First-principles data

crystal	symmetry	case	method	Drude plasma frequency [eV]
YW2O6	Pmc2_1	-	r2SCAN, from the optical spectrum	2.67
Li2IrSb	F-43m	-	r2SCAN+rVV10, from the optical spectrum	6.52
Ac3Os	R-3c	wavelength: 633, thickness: 10	r2SCAN, from the optical spectrum	2.42
rocksalt lanthanum monotelluride	Fm-3m	-	r2SCAN, from the optical spectrum	4.95
Ti4N5	I4/m	-	r2SCAN, from the optical spectrum	3.58
W6MoRe2O24F3	C2/m	-	r2SCAN, from the optical spectrum	3.54
MnPd4	I4/m	-	r2SCAN, from the optical spectrum	3.28
NaCaTa2O6	Pmn2_1	-	r2SCAN, from the optical spectrum	3.63
Ga10ON8	P3m1	-	r2SCAN, from the optical spectrum	2.47
ordered Ta0.5Nb0.5	Pm-3m	-	r2SCAN, from the optical spectrum	8.99
Ba3LaZr2Ti2N8	Cm	-	r2SCAN+rVV10, from the optical spectrum	2.35
W6O15N	Pm	wavelength: 555, thickness: 200	r2SCAN, from the optical spectrum	3.59
ordered LaSe0.75S0.25	Pm-3m	-	r2SCAN+rVV10, from the optical spectrum	5.52
CoGa2	Fm-3m	-	r2SCAN, from the optical spectrum	6.29
MgNbO3	R3c	-	r2SCAN, from the optical spectrum	1.56
Ca2YN2	R-3m	-	r2SCAN+rVV10, from the optical spectrum	2.44
MoAl2	P6_222	-	r2SCAN, from the optical spectrum	2.57
CaLuHf2N4	R-3m	-	r2SCAN, from the optical spectrum	4.51
CaNbN2	R-3m	-	r2SCAN, from the optical spectrum	4.93
Ca2YCu3O6	C2/m	-	r2SCAN, from the optical spectrum	3.90
Ho2PdGe6	Amm2	-	r2SCAN, from the optical spectrum	4.15
Sc2Ta2C3N	R-3m	-	r2SCAN, from the optical spectrum	4.02
Si12C13P	I-4	-	r2SCAN, from the optical spectrum	3.33
bismuth monotelluride	R3m	-	r2SCAN+rVV10, from the optical spectrum	1.78